Simulation summary

We ran HSE06 ΔSCF on r²SCAN+rVV10 geometries on an O atom (in C2H5O; bonded to C, and to Ti of the surface; accepting an H bond from O) of the adsorbed product of the step OH* + EtOH → OEt* + H2O on hydroxylated anatase TiO₂(001) slab with 4.7 terminally bound OH per nm² of surface (surface concentration Γ = 0.78 nm⁻²) (remark: not checked against measurements; the real surface's full reconstruction is left out; the product may have lower forms) and found that its core-level O 1s binding-energy shift (relative to O bonded to H and C in gaseous EtOH) is -1.94 eV. When a short-circuited Pt(111)/Hf₀.₅Zr₀.₅O₂(111)/Pt(111) capacitor with the film in the ferroelectric Pca2_1 phase (6 cation planes thick, ordered alloy, fcc Pt strained to fit the film, abrupt single-domain model, polarization counted from cubic fluorite, with 1/2 O added and 1/2 H added for each outermost cation at its top interface, polarized away from the top interface) is calculated with r²SCAN+rVV10 (remark: not checked against measurements; an electrode reconstructed; an electrode reconstructed in the reference capacitor; includes any change in the interface's reconstruction), the energy change from the stoichiometric interface (relative to O2 and H2 at 0 K, uncorrected) is -1.97 eV per OH added. We ran r²SCAN on diffusion of the pair of substitutional W and a vacancy on Ta sites in bulk WC-type TaN (remark: not checked against measurements; not relaxed in its magnetic state) and found that its migration barrier is 3.90 eV. When an O atom (neighbours Ga at 1.85 Å (which has 5 O), Zn at 1.90 Å (4 O), In at 2.21 Å (6 O)) in amorphous In-Ga-Zn-O (In:Ga:Zn = 2:1:1) (quenched, defect-free, sample ID 8, 1 eV broadening applied, energy calibrant: measured ZnO peak) is calculated with LAK with a full core hole on r²SCAN geometries (remark: not checked against measurements; a learned potential made the glass), the peak cross-section of the O K-edge absorption (1st of 3 peaks) is 0.89 Mb, the peak cross-section of the O K-edge absorption (2nd of 3 peaks) is 0.85 Mb and the peak cross-section of the O K-edge absorption (3rd of 3 peaks) is 0.35 Mb. When one Sb adatom on a bare (001)-oriented surface of the tetragonal W₂N polymorph with the β-Mo₂N crystal structure is calculated with rev-vdW-DF2 (remark: the surface is metastable, as it has a lower form), the distance to the nearest N atom (at the easiest hop's saddle) is 2.63 Å, the height above the clean surface's outermost atom (at the easiest hop's saddle) is 2.05 Å, the Bader charge (at the easiest hop's saddle) is -0.16 e and the magnitude of its Hirshfeld spin moment (at the easiest hop's saddle) is 0.00 μB. When the (011) head-to-tail 90° domain wall in ferroelectric orthorhombic Hf₀.₅Zr₀.₅O₂ (Pca21) (a twin that exchanges b and c, by the operation (a,c,b), cations ordered in planes that alternate along a) is calculated with HSE06 on r²SCAN+rVV10 geometries (remark: not checked against measurements), the wall energy is 259.1 mJ/m² and the barrier for the whole wall to move one step (with oxygen staying in its cation tetrahedron) is 8.7 mJ/m². When the band of the O-H stretch of weakly hydrogen-bonded OH bonded to Si (one mode per cell) at the reacting site before the step O-HfCl3* + NH3 → O-HfCl2(NH2)* + HCl (earlier: HfCl4 binds at O-H and loses Cl as HCl) on α-cristobalite SiO2(101) with 4.9 single silanols per nm² (1.6 nm² cell) is calculated with rev-vdW-DF2 (remark: not checked against measurements), the infrared intensity (per cell, field normal to the surface) is 1.9 km/mol. When Cd on Ga's site next to O on P's site in zinc-blende GaP (space group F-43m) (charge -1, spin 1/2, about C3v symmetry, nucleus: Ga with 4 P at 2.36 to 2.38 Å, 4.0 Å from the atom with the most spin, mean of 6 alike) is calculated with r²SCAN on HSE06 geometries (remark: this charge is never the stable one; probably depends on the cell's size), the net spin on the atom (in its Voronoi cell) is 0.016 electrons.